compound & space group & functional & remark & hole mass (harmonic mean over directions) [m_e] \\
\hline
K3NbSe2Te2 & Fmm2 & r²SCAN & - & 0.797 \\
NaBaCdSb & F$\bar{4}$3m & mBJ & doubtful & 0.376 \\